DFT results

r2SCAN+rVV10 run on film of Os(0001) on Zr-terminated orthorhombic perovskite-structured SrZrO3(010) finished: spacing = 2.15 Å
r2SCAN+rVV10 run on film of W(110) on rock salt-structured CaO(001) finished: spacing = 2.46 Å